Simulation summary

| Crystal | System | Theory | Remark | Result |
|---|---|---|---|---|
| Al substituting for Ti at the head-to-tail 90° (101) domain wall in tetragonal PbTiO3 | defect charge -1, position (0.5, 0.5, 0.5) in the cell of the nonpolar reference structure, wall area per defect 89 Å² | r2SCAN+rVV10 | not checked against measurements; the periodic cell distorts the wall's potential step; uncorrected for its images' field, which can attract the wall; a lower bound | highest overall climb for the wall to pass the defect (easier direction) 0.145 eV; highest overall climb for the wall to pass the defect (harder direction) 0.146 eV |
| Sr_Hf + V_O complex at the (010)-plane 180° domain wall in Pca2₁ orthorhombic Hf0.5Zr0.5O2 | charge state 0, 3-fold O site, defect positions (0, 0, 0) and (0.25, -0.25, 0.25) in the cell of the nonpolar parent phase, alternating cation layers along c, tetragonal pattern and polar-layer registry preserved, 1 defect/53 Å² of wall, O atoms stay in their cation tetrahedra as the wall advances | r2SCAN+rVV10 | not checked against measurements; the defect partly reverses its neighbours; the defect changes its form as the wall passes; a layer can be half reversed, so the wall's places are only nominal; the wall slides freely from some places; a lower form on the path isn't counted; a well on the path isn't counted; an upper bound | highest overall climb for the wall to pass the defect (easier direction) 0.638 eV; highest overall climb for the wall to pass the defect (harder direction) 1.780 eV |
| a vacancy of O at the 180° domain wall on (010) in polar orthorhombic (Pca21) HfO2 | with the tetragonal pattern kept and the polar layers in register, charge +2, defect at (0.25, 0.75, 0.25) of the non-polar parent's cell, 3-fold O site, one defect per 53 Å² of wall, wall moving with oxygen staying in its cation tetrahedron | LDA on r2SCAN+rVV10 geometries | not checked against measurements; the wall slides freely from some places; uncorrected for its images' field, which can attract the wall | highest overall climb for the wall to pass the defect (easier direction) 0.787 eV; highest overall climb for the wall to pass the defect (harder direction) 0.808 eV |
| Al(Hf) substitutional point defect at the 180° domain wall with (100) wall plane in FE orthorhombic Pca2_1 Hf0.5Zr0.5O2 | with the tetragonal pattern reversed and the polar layers in register, cations ordered in planes that alternate along c, charge -1, defect at (0, 0, 0) of the non-polar parent's cell, one defect per 51 Å² of wall, wall moving with oxygen crossing the cation plane | r2SCAN on r2SCAN+rVV10 geometries | not checked against measurements; the wall slides freely from some places; uncorrected for its images' field, which can attract the wall | highest overall climb for the wall to pass the defect (easier direction) 0.358 eV; highest overall climb for the wall to pass the defect (harder direction) 0.526 eV |
| La(Hf) substitutional point defect at the 180° domain wall with (100) wall plane in FE orthorhombic Pca2_1 Hf0.5Zr0.5O2 | wall propagation with O ions staying in their original cation tetrahedra, tetragonal pattern conserved, in-register polar layers, layer-by-layer cation alternation along the c axis, defect in charge state -1 at (0, 0, 0) of the nonpolar parent phase's cell, 1 defect per 51 Å² of domain wall | LDA on r2SCAN+rVV10 geometries | not checked against measurements; the fixed cell favours places midway through a step; depends on the cell's width; uncorrected for its images' field, which can attract the wall | highest overall climb for the wall to pass the defect (easier direction) 0.389 eV; highest overall climb for the wall to pass the defect (harder direction) 0.390 eV |
| Al_Hf + V_O complex at the (100)-plane 180° domain wall in Pca2₁ orthorhombic HfO2 | defect complex of charge +1 at (0, 0, 0) and (0.25, -0.25, 0.25) in the paraelectric parent cell, 3-coordinated O site, one per 51 Å² of wall, tetragonal pattern unreversed, polar layers unshifted, oxygen staying within its cation tetrahedron as the wall advances | PBEsol on r2SCAN+rVV10 geometries | not checked against measurements; the wall slides freely from some places; the fixed cell favours places midway through a step; depends on the cell's width; a well on the path isn't counted; uncorrected for its images' field, which can attract the wall | highest overall climb for the wall to pass the defect (easier direction) 0.539 eV; highest overall climb for the wall to pass the defect (harder direction) 1.175 eV |
| vacancy of O at the head-to-tail 90° domain wall on (101) in tetragonal PbTiO3 | defect charge +2, position (0.5, 0.5, 0) in the cell of the nonpolar reference structure, wall area per defect 89 Å² | r2SCAN+rVV10 | not checked against measurements; the periodic cell distorts the wall's potential step; uncorrected for its images' field, which can attract the wall; a lower bound | highest overall climb for the wall to pass the defect (easier direction) 0.207 eV; highest overall climb for the wall to pass the defect (harder direction) 0.471 eV |
| paired Sc_Al substituents at the 180° DW on (10-10) in wz-AlN | IDB*-type inversion domain wall (zigzag), defect in the 0 charge state at (0.333, 0.667, 0) and (-0.333, 0.333, 0.5) of the non-polar reference cell, areal defect density 1/93 Å⁻², flat-wall migration | PBEsol on r2SCAN+rVV10 geometries | not checked against measurements | highest overall climb for the wall to pass the defect (easier direction) 2.982 eV; highest overall climb for the wall to pass the defect (harder direction) 2.984 eV; barrier for the same area of wall without the defect 2.868 eV |
| Sc in place of Ga paired with Sc in place of Ga at the 180° domain wall on (21-30) in wurtzite GaN | an IDB* with a kink every 2½ cells, whose step moves those kinks, charge 0, defect at (0.333, 0.667, 0) and (-0.333, 0.333, -0.5) of the non-polar parent's cell, one defect per 87 Å² of wall | PBEsol on r2SCAN+rVV10 geometries | not checked against measurements | highest overall climb for the wall to pass the defect (easier direction) 1.351 eV; highest overall climb for the wall to pass the defect (harder direction) 1.353 eV; barrier for the same area of wall without the defect 1.095 eV |
| La_Hf–V_O complex at the head-to-tail 90° (011) domain wall in orthorhombic Pca21 HfO2 | a twin that exchanges b and c, by the operation (a,c,b), charge +1, defect at (0.5, 0, 0.5) and (0.25, -0.25, 0.75) of the non-polar parent's cell, 3-fold O site, one defect per 74 Å² of wall, wall moving with oxygen staying in its cation tetrahedron | r2SCAN+rVV10 | not checked against measurements; the periodic cell distorts the wall's potential step; the wall slides freely from some places; only estimated from the clean wall's barrier; uncorrected for its images' field, which can attract the wall | highest overall climb for the wall to pass the defect (easier direction) 0.965 eV; highest overall climb for the wall to pass the defect (harder direction) 1.291 eV |
| Y_Zr + V_O complex at the (010)-plane 180° domain wall in Pca2₁ orthorhombic ZrO2 | defect complex of charge +1 at (0, 0, 0) and (-0.25, -0.25, 0.25) in the paraelectric parent cell, 3-coordinated O site, one per 54 Å² of wall, tetragonal pattern unreversed, polar layers unshifted, oxygen staying within its cation tetrahedron as the wall advances | HSE06 on r2SCAN+rVV10 geometries | not checked against measurements; the wall slides freely from some places; only estimated from the clean wall's barrier; uncorrected for its images' field, which can attract the wall | highest overall climb for the wall to pass the defect (easier direction) 1.011 eV; highest overall climb for the wall to pass the defect (harder direction) 1.044 eV |
| Si_Al–C_N pair at the 180° (21-30) domain wall in wurtzite AlN | an IDB* broken by a kink at every 2.5 cells, which steps forward by shifting these kinks along, carrying one defect of charge 0 on every 82 Å² of wall, placed at (0.333, 0.667, 0) and (-0.333, 0.333, 0) in the cell of the non-polar parent | LDA on r2SCAN+rVV10 geometries | not checked against measurements | highest overall climb for the wall to pass the defect (easier direction) 1.404 eV; highest overall climb for the wall to pass the defect (harder direction) 1.473 eV; barrier for the same area of wall without the defect 0.976 eV |
| Mg in place of Al paired with Hf in place of Al at the 180° domain wall on (10-10) in wurtzite AlN | the zigzag inversion boundary IDB*, charge 0, defect at (0.333, 0.667, 0) and (-0.667, -0.333, 0) of the non-polar parent's cell, one defect per 93 Å² of wall, wall moving held flat | PBEsol on r2SCAN+rVV10 geometries | not checked against measurements | highest overall climb for the wall to pass the defect (easier direction) 2.997 eV; highest overall climb for the wall to pass the defect (harder direction) 3.077 eV; barrier for the same area of wall without the defect 2.868 eV |
| Y_Al–O_N pair at the 180° (10-10) domain wall in wurtzite AlN | IDB*-type inversion domain wall (zigzag), defect in the +1 charge state at (0.333, 0.667, 0) and (-0.333, 0.333, 0) of the non-polar reference cell, areal defect density 1/93 Å⁻², flat-wall migration | PBEsol on r2SCAN+rVV10 geometries | not checked against measurements; uncorrected for its images' field, which can attract the wall | highest overall climb for the wall to pass the defect (easier direction) 3.077 eV; highest overall climb for the wall to pass the defect (harder direction) 3.108 eV |
| co-substituted B/Sc pair on two Ga sites at the 180° ferroelectric domain wall parallel to (10-10) in wurtzite GaN | IDB*-type inversion domain wall (zigzag), defect in the 0 charge state at (0.333, 0.667, 0) and (-0.667, -0.333, 0) of the non-polar reference cell, areal defect density 1/99 Å⁻², flat-wall migration | r2SCAN+rVV10 | not checked against measurements | highest overall climb for the wall to pass the defect (easier direction) 3.697 eV; highest overall climb for the wall to pass the defect (harder direction) 3.697 eV; barrier for the same area of wall without the defect 3.439 eV |
| Y_Hf + V_O complex at the (010)-plane 180° domain wall in Pca2₁ orthorhombic Hf0.5Zr0.5O2 | charge state +1, 3-fold O site, defect positions (0, 0, 0) and (0.25, -0.25, 0.25) in the cell of the nonpolar parent phase, alternating cation layers along c, tetragonal pattern and polar-layer registry preserved, 1 defect/53 Å² of wall, O atoms stay in their cation tetrahedra as the wall advances | LDA on r2SCAN+rVV10 geometries | not checked against measurements; the wall slides freely from some places; a well on the path isn't counted; uncorrected for its images' field, which can attract the wall | highest overall climb for the wall to pass the defect (easier direction) 0.638 eV; highest overall climb for the wall to pass the defect (harder direction) 0.780 eV |
| complex of substitutional manganese on the titanium site and one oxygen vacancy at a (100) 180° domain wall in tetragonal PbTiO3 | epitaxially strained to SrTiO3 along a and b, q = 0, defect sites (0.5, 0.5, 0.5) and (0.5, 0.5, 0) in the nonpolar reference cell, 1 complex per 65 Å² of DW, DW constrained to migrate as a flat plane | r2SCAN+rVV10 | not checked against measurements; the defect partly reverses its neighbours; the wall slides freely from some places | highest overall climb for the wall to pass the defect (easier direction) 0.404 eV; highest overall climb for the wall to pass the defect (harder direction) 0.647 eV |
| defect associate of a vacant Ga site and O replacing N at the 180° (21-30) domain boundary in wurtzite-type GaN | an IDB* broken by a kink at every 2.5 cells, which steps forward by shifting these kinks along, carrying one defect of charge -2 on every 87 Å² of wall, placed at (0.333, 0.667, 0) and (-0.333, 0.333, 0) in the cell of the non-polar parent | r2SCAN+rVV10 | not checked against measurements; uncorrected for its images' field, which can attract the wall | highest overall climb for the wall to pass the defect (easier direction) 1.791 eV; highest overall climb for the wall to pass the defect (harder direction) 1.905 eV |
| a vacancy of O at the 180° domain wall on (100) in polar orthorhombic (Pca21) Hf0.5Zr0.5O2 | with the tetragonal pattern kept and the polar layers in register, cations ordered in planes that alternate along c, charge +2, defect at (0.25, 0.75, 0.25) of the non-polar parent's cell, 3-fold O site, one defect per 51 Å² of wall, wall moving with oxygen staying in its cation tetrahedron | HSE06 on r2SCAN+rVV10 geometries | not checked against measurements; the defect changes its form as the wall passes; a layer can be half reversed, so the wall's places are only nominal; the periodic cell distorts the wall's potential step; the wall slides freely from some places; the fixed cell favours places midway through a step; depends on the cell's width; a well on the path isn't counted; uncorrected for its images' field, which can attract the wall | highest overall climb for the wall to pass the defect (easier direction) 0.955 eV; highest overall climb for the wall to pass the defect (harder direction) 1.004 eV |
| Al in place of Zr paired with a vacancy of O at the 180° domain wall on (100) in polar orthorhombic (Pca21) ZrO2 | with the tetragonal pattern kept and the polar layers in register, charge +1, defect at (0, 0, 0) and (0.25, -0.25, 0.25) of the non-polar parent's cell, 3-fold O site, one defect per 51 Å² of wall, wall moving with oxygen staying in its cation tetrahedron | r2SCAN+rVV10 | not checked against measurements; the defect partly reverses its neighbours; the wall slides freely from some places; the fixed cell favours places midway through a step; depends on the cell's width; only estimated from the clean wall's barrier; uncorrected for its images' field, which can attract the wall | highest overall climb for the wall to pass the defect (easier direction) 0.392 eV; highest overall climb for the wall to pass the defect (harder direction) 0.676 eV |
| Hf-site Si at the (011) head-to-tail 90° domain boundary in ferroelectric Pca21 Hf0.5Zr0.5O2 | a twin that exchanges b and c, by the operation (a,c,b), cations ordered in planes that alternate along a, charge 0, defect at (0, 0, 0) of the non-polar parent's cell, one defect per 75 Å² of wall, wall moving with oxygen staying in its cation tetrahedron | r2SCAN+rVV10 | not checked against measurements; the wall slides freely from some places; only estimated from the clean wall's barrier | highest overall climb for the wall to pass the defect (easier direction) 0.633 eV; highest overall climb for the wall to pass the defect (harder direction) 0.633 eV |
| N(O) substitutional point defect at the 180° domain wall with (010) wall plane in FE orthorhombic Pca2_1 HfO2 | no sign change of the tetragonal X_2⁻ mode, polar layers in register, net charge -1, defect at fractional position (0.25, 0.75, 0.25) of the nonpolar parent, O site with CN = 3, wall area 53 Å² per defect, wall migration by the shift-inside path (O stays in its cation tetrahedron) | r2SCAN on r2SCAN+rVV10 geometries | not checked against measurements; uncorrected for its images' field, which can attract the wall | highest overall climb for the wall to pass the defect (easier direction) 0.392 eV; highest overall climb for the wall to pass the defect (harder direction) 0.394 eV |
| Si(Hf) substitutional point defect at the 180° domain wall with (010) wall plane in FE orthorhombic Pca2_1 HfO2 | tetragonal order parameter of equal sign on both sides, polar layers in registry, charge q = 0, defect at (0, 0, 0) referred to the nonpolar parent cell, 53 Å² of wall per defect, wall moves by O shifting within its tetrahedral cation cage | PBEsol on r2SCAN+rVV10 geometries | not checked against measurements; the wall slides freely from some places | highest overall climb for the wall to pass the defect (easier direction) 1.008 eV; highest overall climb for the wall to pass the defect (harder direction) 1.009 eV |
| Y_Hf + V_O complex at the (100)-plane 180° domain wall in Pca2₁ orthorhombic HfO2 | defect complex of charge +1 at (0.5, 0, 0.5) and (0.25, -0.25, 0.25) in the paraelectric parent cell, 3-coordinated O site, one per 51 Å² of wall, tetragonal pattern unreversed, polar layers unshifted, oxygen staying within its cation tetrahedron as the wall advances | r2SCAN on r2SCAN+rVV10 geometries | not checked against measurements; the wall slides freely from some places; the fixed cell favours places midway through a step; depends on the cell's width; uncorrected for its images' field, which can attract the wall | highest overall climb for the wall to pass the defect (easier direction) 0.805 eV; highest overall climb for the wall to pass the defect (harder direction) 1.054 eV |
| Mg_Ga–O_N pair at the 180° (21-30) domain wall in wurtzite GaN | an IDB* broken by a kink at every 2.5 cells, which steps forward by shifting these kinks along, carrying one defect of charge 0 on every 87 Å² of wall, placed at (0.333, 0.667, 0) and (-0.333, 0.333, 0) in the cell of the non-polar parent | r2SCAN+rVV10 | not checked against measurements | highest overall climb for the wall to pass the defect (easier direction) 1.415 eV; highest overall climb for the wall to pass the defect (harder direction) 1.447 eV; barrier for the same area of wall without the defect 1.138 eV |
| a vacancy of O at the 180° domain wall on (100) in polar orthorhombic (Pca21) ZrO2 | with the tetragonal pattern reversed and the polar layers in register, charge +2, defect at (0.25, 0.25, 0.25) of the non-polar parent's cell, 4-fold O site, one defect per 51 Å² of wall, wall moving with oxygen crossing the cation plane | HSE06 on r2SCAN+rVV10 geometries | not checked against measurements; the wall slides freely from some places; uncorrected for its images' field, which can attract the wall | highest overall climb for the wall to pass the defect (easier direction) 0.476 eV; highest overall climb for the wall to pass the defect (harder direction) 0.478 eV |
| Mg(Hf) substitutional point defect at the 180° domain wall with (010) wall plane in FE orthorhombic Pca2_1 Hf0.5Zr0.5O2 | wall propagation with O ions staying in their original cation tetrahedra, tetragonal pattern conserved, in-register polar layers, layer-by-layer cation alternation along the c axis, defect in charge state -2 at (0, 0, 0) of the nonpolar parent phase's cell, 1 defect per 53 Å² of domain wall | r2SCAN on r2SCAN+rVV10 geometries | not checked against measurements; the wall slides freely from some places; uncorrected for its images' field, which can attract the wall | highest overall climb for the wall to pass the defect (easier direction) 0.334 eV; highest overall climb for the wall to pass the defect (harder direction) 0.335 eV |
| Gd in place of Hf at the head-to-tail 90° domain wall on (011) in polar orthorhombic (Pca21) HfO2 | a twin that exchanges b and c, by the operation (a,c,b), charge -1, defect at (0, 0, 0) of the non-polar parent's cell, one defect per 74 Å² of wall, wall moving with oxygen staying in its cation tetrahedron | r2SCAN on r2SCAN+rVV10 geometries | not checked against measurements; the periodic cell distorts the wall's potential step; the wall slides freely from some places; uncorrected for its images' field, which can attract the wall | highest overall climb for the wall to pass the defect (easier direction) 0.251 eV; highest overall climb for the wall to pass the defect (harder direction) 0.289 eV |
| co-substituted B/Sc pair on two Al sites at the 180° ferroelectric domain wall parallel to (21-30) in wurtzite AlN | an IDB* broken by a kink at every 2.5 cells, which steps forward by shifting these kinks along, carrying one defect of charge 0 on every 82 Å² of wall, placed at (0.333, 0.667, 0) and (-0.667, -0.333, 0) in the cell of the non-polar parent | r2SCAN on r2SCAN+rVV10 geometries | not checked against measurements | highest overall climb for the wall to pass the defect (easier direction) 1.294 eV; highest overall climb for the wall to pass the defect (harder direction) 1.294 eV; barrier for the same area of wall without the defect 1.027 eV |
| paired Mg_Zn substituents at the 180° DW on (21-30) in wz-ZnO | an IDB* broken by a kink at every 2.5 cells, which steps forward by shifting these kinks along, carrying one defect of charge 0 on every 89 Å² of wall, placed at (0.333, 0.667, 0) and (-0.333, 0.333, -0.5) in the cell of the non-polar parent | r2SCAN+rVV10 | not checked against measurements | highest overall climb for the wall to pass the defect (easier direction) 0.518 eV; highest overall climb for the wall to pass the defect (harder direction) 0.519 eV; barrier for the same area of wall without the defect 0.491 eV |
| Sc in place of Al paired with O in place of N at the 180° domain wall on (11-20) in wurtzite AlN | the armchair inversion boundary, charge +1, defect at (0.333, 0.667, 0) and (-0.333, 0.333, 0) of the non-polar parent's cell, one defect per 107 Å² of wall, wall moving held flat | LDA on r2SCAN+rVV10 geometries | not checked against measurements; uncorrected for its images' field, which can attract the wall | highest overall climb for the wall to pass the defect (easier direction) 2.121 eV; highest overall climb for the wall to pass the defect (harder direction) 2.161 eV |
| Si(Zr) substitutional point defect at the 180° domain wall with (010) wall plane in FE orthorhombic Pca2_1 ZrO2 | tetragonal order parameter of equal sign on both sides, polar layers in registry, charge q = 0, defect at (0, 0, 0) referred to the nonpolar parent cell, 54 Å² of wall per defect, wall moves by O shifting within its tetrahedral cation cage | HSE06 on r2SCAN+rVV10 geometries | not checked against measurements; the defect partly reverses its neighbours; the wall slides freely from some places | highest overall climb for the wall to pass the defect (easier direction) 0.837 eV; highest overall climb for the wall to pass the defect (harder direction) 0.839 eV |